Simulation summary

HSE06 ΔSCF predicts that a Si atom (bonded to 3 O at 1.63 to 1.64 Å and 1 Si at 2.38 Å; 1.4 Å from the defect's centre; 2.4 Å into the amorphous SiO2 from the interface) at an O vacancy (charge 0; 2.2 Å into the amorphous SiO2 from the interface) in a stack of SiO2 on Si(111) (remark: atoms' shifts narrowly missed their lab check; one small model of the interface; the frozen core made Si's shifts 12% too large in test molecules; includes this model's interface dipole) has a Si 2p CLS vs. the average BE inside defect-free Si of 2.85 eV.